Simulation summary

At the r²SCAN+U level, Ba2MoO4 (Immm) shows a bulk elastic modulus of 122 GPa. At the r²SCAN+rVV10 level, Ho2Na3SbSe6 (C2/m) (remark: 4f levels left out) shows a calculated minimum direct band gap of 2.67 eV, a calculated Eg^SOC of 2.38 eV and a calculated direct gap Eg,dir with spin-orbit coupling included of 2.53 eV.